DFT results

With r²SCAN, we obtain for a Zn atom (bonded to 4 O; 3.91 Å from the defect) at interstitial H (charge +1; as a hydroxyl; nearest metals Zn at 2.3 Å, Zn at 2.4 Å, Zn at 2.5 Å, Zn at 2.6 Å and Zn at 3.1 Å) in amorphous In-Zn-O with In:Zn = 1:5 (remark: such values missed their lab check; a learned potential made the glass) a quadrupole coupling C_Q of ⁶⁷Zn of -18.9 MHz and a field-gradient asymmetry η of 0.72.
Calculations on a Ga atom (bonded to 4 O; 2.39 Å from the defect) at interstitial H (charge +1; as a hydroxyl; nearest metals Ga at 2.4 Å, Ga at 2.6 Å, Ga at 2.9 Å, Ga at 2.9 Å and In at 3.1 Å) in amorphous In-Ga-O with In:Ga = 1:5 with r²SCAN (remark: not checked against measurements; a learned potential made the glass; includes a lasting rearrangement of the glass; without the cell's charged background, about 0.2 eV higher per unit of positive charge; with the core hole its sign may differ) yield an initial-state Ga 1s binding-energy shift (relative to its element's mean in the defect-free film) of 0.10 eV and an initial-state Ga 1s binding-energy shift (relative to the same atom without the defect) of -0.04 eV.
With B3LYP-D4/C-PCM with no outer waters, we obtain for aqueous [TiCl(OH)2(H2O)3] (octahedral, doublet) a highest harmonic wavenumber of 3824 cm-1.
With r2SCAN+rVV10, we obtain for a shorted capacitor of wurtzite Zn0.67Mg0.33O (0001) between Si-ended NiSi2(111) electrodes (8 cation planes thick, ordered alloy with zigzag chains of the rarer cation, fluorite-type NiSi2 strained to fit the film, abrupt single-domain model) (remark: not checked against measurements) a lower principal strain of the electrode to fit the film (positive if tensile) of -3.4 % and a higher principal strain of the electrode to fit the film (positive if tensile) of -3.3 %.
With r2SCAN+rVV10//rev-vdW-DF2, we obtain for the reaction AlH3(N(CH3)3)* → AlH2(N(CH3)3)* + H* on Al-terminated θ-CuAl2(001) precovered with 2.2 hfac per nm² (1.83 nm² cell, hfac: hexafluoroacetylacetonate) (remark: the same calculation in rev-vdW-DF2 missed its lab check on clean surfaces' barriers; the layer has a lower arrangement that the search missed; counts from the reactant's rearranged layer; the top may be too high, as its layer is in a higher form than the reactant's; the search may have missed a lower arrangement of the layer; the clean surface's cell may differ in width) an energy of the transition state less that on the clean surface, both relative to the gas of -0.50 eV.
Calculations on the first transition state in the aqueous cleavage of the Si-O bond of Si(OH)F2-OSiH3 (a cluster model of SiO2) by F⁻ (4 further explicit waters, etchant at 1 mol/L, associative path; at this point: Si-F forms) with ωB97M-V/SMD//B3LYP-D4 (remark: the vibrations don't confirm a saddle) yield a Si-O Wiberg bond order (bond to the leaving group) of 0.74, an intrinsic atomic orbital charge on the central Si of 2.02 e, an intrinsic atomic orbital charge on the leaving O of -1.02 e and a Si-F Wiberg bond order (forming bond) of 0.14.
With PBEsol ΔSCF on r2SCAN+rVV10 geometries, we obtain for a C atom (in C6H18ClInSbSi2; bonded to 3 H and Si; one of 6 alike) of the adsorbed product of the step O-InCl2* + Sb(SiMe3)3 → O-InCl(Sb(SiMe3)2)* + SiMe3Cl (earlier: InCl3 monomer binds at O-H and loses Cl as HCl) on α-cristobalite SiO2(101) with 4.9 single silanols per nm² (coverage 0.61 per nm²) (remark: not checked against measurements; the product may have lower forms; less sure, as electrons probably drifted into a level that the hole pulls down) a core-level C 1s binding-energy shift (relative to C bonded to 3 H and Si in gaseous Sb(SiMe3)3) of 0.24 eV.
Calculations on H elimination from adsorbed HCO to adsorbed CO on Si-terminated ZrSi$_{2}$(021) (lattice axes c < a < b) with RPBE//rev-vdW-DF2 yield an activation barrier from the adsorbed reactant of 1.07 eV.
With PW6B95-D3(BJ)//ωB97X-D3(BJ), we obtain for the reactant complex of the gas-phase protolysis NiCl$_{2}$ + CH$_{3}$CH(CH$_{3}$)OH → Ni(CH$_{3}$CH(CH$_{3}$)O)Cl + HCl (triplet) (remark: not checked against measurements) an enthalpy at 298 K relative to the separated reactants of -97.0 kJ/mol.
Calculations on WO$_{2}$Cl(ads) → WO$_{2}$(ads) + Cl(ads) on WSi$_{2}$(112) (tetragonal, Si termination, O precoverage 12.9 nm⁻²) (1.24 nm² cell) with RPBE//rev-vdW-DF2 (remark: the saddle has no imaginary mode on a rigid slab; the surface itself rearranges; the layer rearranges into a higher form than its reference, and a lower one may exist; may include a further rebuilding of the surface) yield an energy of the transition state less that on the clean surface, both relative to the gas of 1.92 eV.
With r²SCAN, we obtain for an O atom (bonded to 3 In and 1 Zn; 3.72 Å from the defect) at interstitial H (charge -1; as a hydroxyl; nearest metals Zn at 2.4 Å, Zn at 2.5 Å, In at 2.7 Å, In at 3.0 Å and Zn at 3.1 Å) in amorphous In-Ga-Zn oxide (In:Ga:Zn = 5:1:3) (remark: such values missed their lab check; a learned potential made the glass; it may ionize in a larger cell; metals trap two of the electrons, and in HSE06 such forms are almost never as stable as charge +1) a quadrupole coupling C_Q of ¹⁷O of 1.64 MHz and a field-gradient asymmetry η of 0.31.
Calculations on bismuth replacing selenium in wurtzite CdSe (P6$_{3}$mc) with DD-RSH-CAM (remark: a further charge may be stable; this method missed its lab check) yield a lowest stable charge of -1 e.